Task: estimate the SCAN result for WRuSi2 [P-6m2].
Answer: density of states N(E) averaged over approximately EF ± 0.2 eV 0.371 states/eV per atom and mean Fermi velocity ⟨vF⟩ 4.712 10⁵ m/s

Q: What does r2SCAN meta-GGA give for hexagonal AgCu6In [P-6m2]?
A: The phonon-limited in-plane resistivity ρab at 300 K is 4.978 μΩ-cm, the c-axis electron-phonon resistivity at 300 K is 3.650 μΩ-cm, the e-ph coupling constant is 0.208 and the electron mean free path (EMFP) at 300 K is 24.20 nm.

Q: What does GAM give for BaRuAsO6 [P312] (remark: not the ground state)?
A: The enthalpy of formation is -1.37 eV atom⁻¹.

Task: estimate the PET-OMAD-S (machine-learned potential) result for tetragonal BaSrSn2N4 [I-4].
Answer: shear modulus (VRH average) 30.65 GPa, Hill Young's modulus EH 82.09 GPa, maximum zone-centre phonon frequency ω_max of the modelled cell 647.0 cm^-1, νH 0.339, polycrystalline P-wave velocity 4.531 km/s and S-wave velocity of the polycrystalline material 2.236 km/s

Q: What does r2SCAN meta-GGA give for TiAg [Pmma]?
A: The minimum optical phonon frequency ω_min at the Γ point (imaginary modes negative) is 88.65 cm^-1.

Task: estimate the DFT (PBEsol) result for Mg2Cd2HgTe5 [R3m].
Answer: harmonic mean of the directional hole effective masses 0.156 m_0, shear modulus (VRH average) 12.95 GPa, Hill Young's modulus EH 35.02 GPa, elastic modulus C11 61.28 GPa and elastic modulus C12 31.24 GPa

Task: estimate the HSE06 hybrid DFT result for rhombohedral LuTiN2 [R-3m].
Answer: density of states N(E) averaged over approximately EF ± 0.2 eV 0.256 states/eV per atom and mean Fermi velocity ⟨vF⟩ 7.120 10⁵ m/s

Task: estimate the HSE06+D3(BJ) result for monoclinic InSeF [C2/m].
Answer: minimum optical phonon frequency ω_min at the Γ point (imaginary modes negative) 65.24 cm^-1